Calculated properties

When a Co₈LaTh₃(1 1 1) slab (P-4m2) is calculated with DFT-r2SCAN, the surface energy is 1.48 J/m2.
We ran DFT-r2SCAN on AlGaHf₂Mn₆Nb₂ (P-3m1) and found that its bulk modulus is 101 GPa.
We ran r2SCAN+rVV10 on SbSe₄Y (P2₁/m) and found that its formation energy is -1.01 eV/atom.
When TaW2N5 (Cmcm) is calculated with DFT-r2SCAN, the formation energy is -0.41 eV/atom.
When FeNi₄O₅ (I4/m) is calculated with r2SCAN+U, the shear modulus is 95 GPa and the Young's modulus is 247 GPa.
We ran DFT-HSE06 on F₆GaLiMn (P321) and found that its formation energy is -2.92 eV/atom.
We ran r2SCAN+rVV10 on Al₃CdSb₅ (P2/c) and found that its density is 4.80 g/cm³, its energy above competing phases is 50 meV/atom, its cohesive energy is 3.08 eV/atom and its states at Fermi level is 0.03 per eV per atom.
When an Al₅Be₄In₄LiN₂₀Si₆(1 2 0) slab (Pc) is calculated with DFT-r2SCAN (remark: may be polar), the surface energy is 2.10 J/m2.
When TaZn (R-3m) is calculated with DFT-r2SCAN, the formation energy is -0.15 eV/atom.
We ran DFT-r2SCAN on CsF₁₃Zr₃ (P-3m1) and found that its net magnetic moment is 0.00 μB/atom.
When Au₂BaNbS₄ (P-1) is calculated with DFT-r2SCAN, the theoretical band gap is 0.09 eV.
We ran r2SCAN+rVV10 on AlAs₃Zn₃ (P2/m) and found that its density is 5.10 g/cm³, its energy above competing phases is 56 meV/atom and its cohesive energy is 2.83 eV/atom.
When CoFe₅P₃ (Amm2) is calculated with r2SCAN with spin-orbit coupling in second variation, the orbital moment of the most magnetic atom in r2SCAN is 0.041 μB.
When CuMn₃O₄ (C2/m) is calculated with r2SCAN+U, the gain of a spin spiral over the lowest collinear order is 3.4 meV per magnetic atom, the twist of the spin spiral is 483 ° per nm, the period of the spin spiral is 7 Å and the angle from collinear of the spiral's nearest spins that turn is 35 °.
When Al₂Fe₄GeSi (P4/mmm) is calculated with DFT-r2SCAN, the density is 7.13 g/cm³, the energy above competing phases is 124 meV/atom, the cohesive energy is 4.40 eV/atom and the states at Fermi level is 0.66 per eV per atom.
We ran DFT-r2SCAN on SrFe5Ni4Si4 (I4/mcm) and found that its bulk modulus is 144 GPa.
When SrCaTiO4 (P4/nmm) is calculated with r2SCAN+rVV10, the bulk modulus is 151 GPa.
When a Cr₄FeLiS₈(3 1 0) slab (F-43m) is calculated with DFT-r2SCAN, the surface energy is 0.87 J/m2.
When a GePo₄RaTl₂(1 1 0) slab (P-42₁c) is calculated with DFT-r2SCAN, the surface energy is 0.18 J/m2.
We ran r2SCAN+rVV10 on AgCo₂InTe₆ (P2₁) and found that its volume is 24.5 Å³/atom.
We ran derived from G₀W₀@HSE06 on Cl₁₂Ga₃InTe₈ (R32) (start: HSE06) and found that its widening of HSE06's gap by G0W0 is 0.86 eV.
When Co₆CuP₄ (P-6m2) is calculated with DFT-r2SCAN, the largest atomic moment is 0.56 μB, the magnetisation is 0.00 T, the size of the spin polarisation at Fermi level is 0.00 % and the lead of parallel spins over the best other order is -6 meV per magnetic atom.
We ran DFT-r2SCAN on AgSiTa₃ (P2₁/m) and found that its formation energy is -0.34 eV/atom.
We ran DFT-r2SCAN on Al₃Pt₂V (Pmma) and found that its density is 9.76 g/cm³, its energy above competing phases is 150 meV/atom, its cohesive energy is 5.25 eV/atom and its states at Fermi level is 0.48 per eV per atom.